{"compound": "wet-etch reaction in which liquid water breaks the Si-Si bond of silicon modeled as a Si(OH)F2-SiH3 cluster", "system": "neat H₂O, 3 added explicit H₂O, associative route other than the lowest-lying one located", "method": "r2SCAN-D4/SMD//B3LYP-D4", "remark": "this method missed its lab check", "largest free energy barrier at 25 °C measured from the reactants or any preceding minimum [kJ mol⁻¹]": 84.4}
{"compound": "dissociation of adsorbed OSiO into adsorbed SiO and O on the Al/Ir-terminated IrAl(110) surface", "method": "optB88-vdW//rev-vdW-DF2", "remark": "not checked against measurements; a pose that displaces a surface atom is lower", "energy of reaction with all species adsorbed separately [eV]": 0.98}
{"compound": "gaseous SnHEt3", "system": "name: triethylhydridotin", "method": "ωB97M-V//ωB97X-D3(BJ)", "remark": "not checked against measurements; the ion is at best metastable", "adiabatic electron affinity Eea [eV]": -0.69, "vertical detachment energy of the anion [eV]": 0.74}
{"compound": "osmium vacancy at the aluminum-terminated (111) face of OsAl in the CsCl structure", "system": "most stable bulk-truncated termination", "method": "DFT-PBEsol", "remark": "the same calculation in r2SCAN missed its lab check on pure metals' adatoms; may depend on the cell's size; this ideal face wouldn't be stable in equilibrium", "migration barrier [eV]": 2.38}
{"compound": "reaction Ti(CH3)2(Cp)* → Ti(CH3)2* + (Cp)* on Si-terminated C54-TiSi2(111)", "method": "r2SCAN+rVV10//rev-vdW-DF2", "remark": "this method puts whole depositions too far uphill; the surface itself rearranges", "energy of reaction with all species adsorbed separately [eV]": 0.51}
{"compound": "gaseous IrCp(C2Me2)", "system": "name: (2-butyne)(cyclopentadienyl)iridium", "method": "B2GP-PLYP-D3(BJ)//ωB97X-D3(BJ)", "remark": "not checked against measurements", "IE_v [eV]": 7.68, "AIE [eV]": 7.16, "adiabatic electron affinity Eea [eV]": -0.06, "vertical detachment energy of the anion [eV]": 0.16}
{"compound": "bare W(110) surface", "system": "C atom (in C6H5CoO; bonded to H, 2 C and Co; one of 5 alike) of reacted CoCp(CO)2 (split into C6H5CoO (on W) and CO (on W)), 0.88 nm⁻² coverage", "method": "r2SCAN+rVV10", "remark": "other products may be lower", "bond length d(C-H) [Å]": 1.08, "C–C bond length [Å]": 1.42, "bond length d(C-Co) [Å]": 2.07, "height along the surface normal, measured from the adsorbate-free slab's topmost heavy atom [Å]": 3.9}
{"compound": "amorphous HfO2 film surface with an areal OH density of 6.7/nm²", "system": "reaction O-H* + Hf(MeCp)2Me(OMe) → O-Hf(MeCp)2(OMe)* + CH4 (Hf(MeCp)2Me(OMe) = methoxo(methyl)bis(methylcyclopentadienyl)hafnium) at a full inhibitor layer of acetic acid (bound by AcOH + OH* → C2H3O2* + H2O; 6.7 per nm²), less one molecule per cell,, 1.19 nm² supercell", "method": "rev-vdW-DF2//r2SCAN+rVV10", "remark": "not checked against measurements; a lower path may exist; a spectator ligand has slipped on or left its metal; a surface atom is drawn up, over an unknown barrier; an unconfirmed saddle; one patch of a glass that a learned potential made", "saddle-point energy relative to the isolated reactants [eV]": 1.19, "activation energy from the adsorbed state [eV]": 1.88, "ΔETS, inhibited minus uninhibited surface, each at its best site [eV]": 1.59}
{"compound": "Cl-Si(100) surface (2×1, 1 Cl on each dimer atom)", "system": "etch step (*Si)2(*SiCl)SiCl + NH3(g) → (*Si)2(*SiCl)Si(NH2) + HCl(g) (NH3 replacing Cl), 1.18 nm² surface cell", "method": "r2SCAN+rVV10", "remark": "the saddle covers only a later part of the step", "zero-point correction to the activation barrier (from the start of the path) [eV]": -0.14, "zero-point vibrational energy (ZPVE) contribution to the transition state energy relative to isolated reactants [eV]": -0.02}
{"compound": "hydrogenated amorphous silicon carbonitride (SiCN:H) with 21% H (modelled as Si46N32C26H28)", "system": "reaction Si-N + H2O → Si-OH + H-N of one molecule with one Si-N bond, at one 1.79 Å bond picked as typical, with the attacked Si bonded to 3 N and 1 C, and the leaving N to 3 Si at angles of 116° and 120° to the bond", "method": "PBE0-D3(BJ) on r2SCAN+rVV10 geometries", "remark": "not checked against measurements; the glass is a bond-switching model; this glass's gap and easiest reactions may be those of defects", "relative energy ΔE of the reactant complex (free gas + empty glass = 0) [eV]": -0.55}
{"compound": "pair of neutral Rb atoms in vacuum", "system": "head-on impact, CM-frame energies, lowest electronic state obtained", "method": "scalar-relativistic CCSD(T)", "remark": "not checked against measurements", "minimum approach distance at an energy of 1000 eV [Å]": 0.630, "minimum approach distance at an energy of 3000 eV [Å]": 0.4473}
{"compound": "wurtzite CdS", "space_group": "P63mc", "system": "aluminum interstitial (Al_i)", "method": "r2SCAN+rVV10", "remark": "the guest may have taken a host atom's site", "nearest-neighbour Al–S distance, charge state +3 [Å]": 2.23, "nearest-neighbour Al–S distance, charge state +2 [Å]": 2.26, "nearest-neighbour Al–S distance, charge state +1 [Å]": 2.30}
{"compound": "gaseous Ru(CO)2(NH3)⁺", "system": "doublet, cation of: amminedicarbonylruthenium", "method": "ωB97X-D3(BJ)", "highest Hirshfeld spin population on one carbonyl ligand": 0.01, "Hirshfeld spin population on the NH3 ligand": 0.01}
{"compound": "amorphous InGaZnO4 (a-InGaZnO4)", "system": "O atom (bonded to 2 In and 1 Ga; to 2 In and 2 Ga without the defect; 3.27 Å from the defect) at an O vacancy (charge +2; the missing O was bonded to 1 Ga and 3 Zn; nearest metals Zn at 2.1 Å, Zn at 2.6 Å, Zn at 2.7 Å, Ga at 2.9 Å and In at 3.5 Å)", "method": "HSE06 on r2SCAN geometries", "remark": "such values missed their lab check; a learned potential made the glass", "¹⁷O NMR quadrupolar coupling parameter C_Q [MHz]": 4.63}
{"compound": "cation-deficient wurtzite AlN with 4.17% of cation sites vacant to compensate Hf on 12.5% of cation sites", "system": "fully relaxed, single Al40Hf6N48 SQS", "method": "DFT (r2SCAN)", "remark": "the same calculation in r2SCAN+rVV10 missed its lab check", "square of the thickness-mode electromechanical coupling factor kt [%]": 15.0}
{"compound": "wurtzite AlN with Mg on 16.7% of the cation sites and Zr on 16.7% of the cation sites", "system": "(0001) film at -1% biaxial strain, one quasi-random Al32Mg8Zr8N48 cell, single domain", "method": "DFT (LDA)", "remark": "the same calculation in r2SCAN+rVV10 missed its lab check", "d33,f (clamped film, out-of-plane) [pm/V]": 9.38}
{"compound": "am-SiO2 with a surface OH concentration of 4.1 per nm²", "system": "C atom (in a molecule with no bond to the surface; bonded to N and 3 C; one of 2 alike) of intact adsorbed SiH2(NHtBu)2, 0.69 nm⁻² coverage", "method": "r2SCAN ΔSCF on r2SCAN+rVV10 geometries", "remark": "not checked against measurements; one small patch, and a learned potential made the glass; the surface is metastable, as it has a lower form", "core-level C 1s binding-energy shift (relative to C bonded to N and 3 C in gaseous SiH2(NHtBu)2) [eV]": -0.33, "initial-state part of the C 1s shift (relative to C bonded to N and 3 C in gaseous SiH2(NHtBu)2) [eV]": 0.33, "final-state (screening) part of the C 1s shift (relative to C bonded to N and 3 C in gaseous SiH2(NHtBu)2) [eV]": -0.66}
{"compound": "inward transport of oxygen atoms at the (110)-oriented rhodium surface", "system": "1.6 × 10¹⁴ O atoms/cm², from the preferred adsorption site to the preferred site up to 2.15 Å below the surface", "method": "RPBE + harmonic transition-state theory on rescaled rev-vdW-DF2 geometries and vibrations", "log₁₀(k/s⁻¹) at 200 °C": -27.2, "log₁₀(k/s⁻¹) at 300 °C": -20.2, "log₁₀(k/s⁻¹) at 400 °C": -15.3}
{"compound": "surface reaction SiH4* + Cl* → SiH3* + HCl* on the Si-terminated (112) surface of tetragonal WSi2", "method": "r2SCAN+rVV10//rev-vdW-DF2", "remark": "not checked against measurements", "energy of reaction with all species adsorbed separately [eV]": 0.70}
{"compound": "rutile TiO2 with 1 Sr for Ti and 2 interstitial H in 8 formula units", "system": "lowest arrangement found, stress-free, space group Cm, the ideal rutile cell's axes a ≤ b", "method": "DFT-PBEsol", "remark": "not checked against measurements; the rutile cell is partly reconstructed; functionals disagree on how polar it is; undoped rutile TiO2 comes out much too soft; includes local shifts around the defects", "avg. Ti polar shift ∥ a [Å]": 0.007, "mean polar displacement Δ_Ti along b [Å]": 0.024, "c component of the average Ti polar displacement [Å]": 0.000, "ionic polarization calculated from formal charges [μC/cm²]": 4.5}
{"compound": "the gas-phase dissociative electron attachment e⁻ + SnFI3 → SnI3 + F⁻", "method": "CCSD(T)//ωB97X-D3(BJ)", "remark": "not checked against measurements", "reaction threshold energy from thermochemistry at 0 K [eV]": 1.19}
{"compound": "gas-phase ZrF4 + SiH3 → ZrF3 + SiH3F abstraction transition state", "system": "doublet pathway", "method": "ωB97X-D3(BJ)", "magnitude of ν_imag [cm^-1]": 160, "bond length d_Zr–Si of the additional bond between the two reacting species [Å]": 2.84, "bond order (Mayer) of the additional Zr···Si bonding interaction between the reactants": 0.53, "overall charge on the first reactant's atoms by Hirshfeld (stockholder) partitioning [e]": -0.11, "sum of atomic spin populations over the first reactant": 0.54}
{"compound": "Ti2CN", "space_group": "I41/amd", "system": "Co migration by the interstitial mechanism, an ordered alloy", "method": "PBEsol on r2SCAN geometries", "remark": "not checked against measurements", "Em along [100] [eV]": 0.82, "3D migration barrier [eV]": 1.22, "solution energy at the highest saddle point, relative to bulk Co [eV]": 6.14}
{"compound": "β-Si3N4(0001) with no adsorbed species", "system": "band of the C-C stretch of CH3 bonded to C (mixed with the rock of CH3 bonded to C; N-C stretch of CH3 bonded to N; the higher in wavenumber of 2 such; one mode per cell) at the reacting site after the step Hf(NEtMe)4 → Hf(NEtMe)3* + NEtMe*, cell area 1.5 nm²", "method": "r2SCAN+rVV10", "remark": "such values missed their lab check in r2SCAN+rVV10; the product may have lower forms", "vibrational frequency in the harmonic approximation [cm^-1]": 998}
{"compound": "V_O near the a-Al2O3/a-InGa3Zn2O8 interface", "system": "0.4 Å into the amorphous Al2O3 from interface 2, total charge +2, reaction: H in the O vacancy + H on a nearby anion → the vacancy + H2", "method": "HISS", "remark": "one path at one site in one model; the H2 is bound to the site; an end point may not be fully relaxed; the end is hardly a minimum; the path dips below its start; the reactants have a lower arrangement; not checked against measurements", "EFS − EIS [eV]": 0.55}
{"compound": "Mo(110) whose terrace holds 3.6 I atoms per nm²", "system": "etch step *MoI2 + *I → MoI3(g) (the Mo is an adatom, and takes I from the terrace), 1.12 nm² surface cell", "method": "r2SCAN+rVV10", "remark": "not checked against measurements; another form of the site takes a further ligand with no barrier; the open-shell product is less sure", "ΔEr for forming the separated products [eV]": 6.69}
{"compound": "Si-O hydrolysis of Si(OH)3-OZr(OH)3(aq) by H2O (Zr silicate cluster)", "system": "model with 3 extra explicit waters, reacting associatively in pure water", "method": "ωB97M-V/C-PCM//B3LYP-D4", "remark": "this method missed its lab check; the change with temperature is unreliable; the metal has fewer neighbors than in many solids, so may react far more easily than its film; the metal may hold too few waters; forms with a further bridge, which can be much lower, were left out", "log₁₀(k_TST/s⁻¹) per bond (pure H₂O, 80 °C)": -0.6, "log₁₀(k_TST/s⁻¹) per bond (pure H₂O, 160 °C)": 1.6}
{"compound": "gas-phase reaction GeCl3(NHiPr) → GeHCl3 + HN=CMe2", "method": "r2SCAN-D4//PBE0-D3(BJ)", "remark": "not checked against measurements", "enthalpy of activation, ΔH‡, at T = 298 K for one step [kJ mol⁻¹]": 241.1}
{"compound": "non-crystalline AlOF", "system": "reaction Al* + 3 F* + 2 Sn(acac)2(g) → Al vacancy + AlF(acac)2(g) + 2 SnF(acac)(g) at a top Al atom (originally bonded to 4 F and 2 O), surface: rebuilt, cell area: 1.39 nm²", "method": "r2SCAN+rVV10", "remark": "this method missed its lab check on which materials etch; one site of one small amorphous model", "energy change of the overall reaction per etched atom [eV]": 4.02}
{"compound": "wurtzite AlN with Y on 8.33% of the cation sites", "system": "(0001) film at +3% biaxial strain, one quasi-random Al44Y4N48 cell, single domain", "method": "r2SCAN+rVV10", "frozen-ion piezoelectric constant e33 [C/m²]": -0.29, "e33 (internal-strain contribution) [C/m²]": 2.61, "clamped-ion component C33 of the elastic tensor [GPa]": 389}
{"compound": "C", "space_group": "Fd-3m", "system": "interstitial Mn", "method": "DD-RSH-CAM", "nearest-neighbour Mn–C distance, charge state +1 [Å]": 1.74, "nearest-neighbour Mn–C distance, charge state 0 [Å]": 1.73, "nearest-neighbour Mn–C distance, charge state -1 [Å]": 1.73}
{"compound": "SiBr2Cl(ads) → SiBrCl(ads) + Br(ads) on Si-terminated TaSi2(10-12)", "method": "r2SCAN+rVV10//rev-vdW-DF2", "remark": "the same calculation in rev-vdW-DF2 missed its lab check", "activation energy from the adsorbed reactant [eV]": 0.18}